DFT results

With r2SCAN meta-GGA, we obtain for tetragonal PdGa₄Al (I4/mcm) a second-order elastic constant C11 of 162 GPa, a second-order elastic constant C12 of 43.0 GPa, a second-order elastic constant C13 of 56.4 GPa, a second-order elastic constant C33 of 218 GPa, a second-order elastic constant C44 of 40.9 GPa and a second-order elastic constant C66 of 48.4 GPa.